{"formula": "clean (100) surface of tungsten", "case": "one impact of a neutral 8 eV He atom, normal incidence, impact parameters 0.81 Å to top-layer W and 1.67 Å to W at depth 1.5 Å, slab at 0 K, depth measured from the topmost host atom, positive inward", "xc": "r2SCAN molecular dynamics", "remark": "one trajectory, not a mean", "kinetic energy of the projectile (at 0.7 fs) [eV]": 7.98, "kinetic energy of the projectile (at 4 fs) [eV]": 7.92, "kinetic energy of the projectile (at 7.3 fs) [eV]": 7.78, "kinetic energy of the projectile (at 10.7 fs) [eV]": 6.86, "kinetic energy of the projectile (at 14.6 fs) [eV]": 2.22, "kinetic energy of the projectile (at 15.3 fs) [eV]": 2.64}
{"formula": "Si(100)-2×1 fully covered by Br-Si-Si-Br dimers", "case": "one impact of a neutral 15 eV Ar atom, incident along the normal, aimed at a point 0.1 Å from the middle of the widest gap between the top atoms, on a line that passes 1.90 Å from Si 1.2 Å below the top and 0.15 Å from Si 2.5 Å below the top, slab at 0 K, at the moment of the greatest force on the projectile", "xc": "r2SCAN molecular dynamics", "remark": "the total energy wasn't well conserved; one trajectory, not a mean", "kinetic energy of the projectile [eV]": 3.54}